Calculated properties

BaPt3In4 [R-3m] was studied in r2SCAN meta-GGA, where its average net Bader charge per Ba atom equals 1.31 e, its average net Bader charge per Pt atom equals -1.30 e and its average net Bader charge per In atom equals 0.65 e.
Within r2SCAN meta-GGA, Ni2SnBi [Pmmn] is found to have an average net Bader charge per Ni atom of -0.31 e, an average net Bader charge per Sn atom of 0.43 e and an average net Bader charge per Bi atom of 0.19 e.
Within r2SCAN meta-GGA, ZrCuSn2 [P4/nmm] is found to have an average net Bader charge per Zr atom of 1.38 e, an average net Bader charge per Cu atom of -0.36 e and an average net Bader charge per Sn atom of -0.51 e.
Within r2SCAN meta-GGA, EuNi2 [Fd-3m] is found to have an average net Bader charge per Eu atom of 1.08 e and an average net Bader charge per Ni atom of -0.54 e.
Nb3SeBr7 [P3m1] was studied in r2SCAN+rVV10, where its average net Bader charge per Nb atom equals 1.49 e, its average net Bader charge per Se atom equals -0.69 e and its average net Bader charge per Br atom equals -0.54 e.
CrV2O5 [Cc] was studied in r2SCAN+U, where its average net Bader charge per Cr atom equals 1.89 e, its average net Bader charge per V atom equals 2.07 e and its average net Bader charge per O atom equals -1.21 e.
W2Co3Ir3 [Pm] was studied in r2SCAN meta-GGA, where its average net Bader charge per W atom equals 1.09 e, its average net Bader charge per Co atom equals 0.10 e and its average net Bader charge per Ir atom equals -0.82 e.
Sr2Au3In2 [Cmcm] was studied in r2SCAN meta-GGA, where its average net Bader charge per Sr atom equals 1.43 e, its average net Bader charge per Au atom equals -1.11 e and its average net Bader charge per In atom equals 0.24 e.
Y2Cu4InGa3 [P-4m2] was studied in r2SCAN meta-GGA, where its average net Bader charge per Y atom equals 1.73 e, its average net Bader charge per Cu atom equals -0.61 e, its average net Bader charge per In atom equals -0.06 e and its average net Bader charge per Ga atom equals -0.33 e.
Pd6AuIn [C2/m] was studied in r2SCAN meta-GGA, where its average net Bader charge per Pd atom equals -0.12 e, its average net Bader charge per Au atom equals -0.18 e and its average net Bader charge per In atom equals 0.87 e.
CdSbS2Cl [Pnma] was studied in r2SCAN meta-GGA, where its average net Bader charge per Cd atom equals 1.10 e, its average net Bader charge per Sb atom equals 1.33 e, its average net Bader charge per S atom equals -0.88 e and its average net Bader charge per Cl atom equals -0.66 e.
C2H7N3S [P21/c] was studied in r2SCAN+rVV10, where its average net Bader charge per C atom equals 0.62 e, its average net Bader charge per H atom equals 0.28 e, its average net Bader charge per N atom equals -0.99 e and its average net Bader charge per S atom equals -0.21 e.
Within r2SCAN meta-GGA, Rb3Gd(PO4)2 [P-3m1] is found to have an average net Bader charge per Rb atom of 0.88 e, an average net Bader charge per Gd atom of 2.27 e, an average net Bader charge per P atom of 3.86 e and an average net Bader charge per O atom of -1.58 e.
Within r2SCAN meta-GGA, HfMo2Ga2 [P4/mbm] is found to have an average net Bader charge per Hf atom of 1.35 e, an average net Bader charge per Mo atom of -0.08 e and an average net Bader charge per Ga atom of -0.60 e.
KLiBaZnF6 [F-43m] was studied in r2SCAN meta-GGA, where its average net Bader charge per K atom equals 0.89 e, its average net Bader charge per Li atom equals 0.92 e, its average net Bader charge per Ba atom equals 1.73 e, its average net Bader charge per Zn atom equals 1.48 e and its average net Bader charge per F atom equals -0.84 e.
Within r2SCAN meta-GGA, Mn5Ge3 [C2/c] is found to have an average net Bader charge per Mn atom of 0.49 e and an average net Bader charge per Ge atom of -0.82 e.